Calculated properties

Calculations on an O atom (bonded to 2 In, 1 Ga and 1 Zn; 2.81 Å from the defect) at interstitial H (charge +1; as a hydroxyl; nearest metals Ga at 2.5 Å, In at 2.7 Å, In at 2.8 Å, Ga at 3.1 Å and In at 3.1 Å) in amorphous-phase InGaZnO4 with r²SCAN (remark: such values missed their lab check; a learned potential made the glass) yield a ¹⁷O NMR quadrupolar coupling parameter C_Q of 2.26 MHz and an EFG tensor asymmetry of 0.58.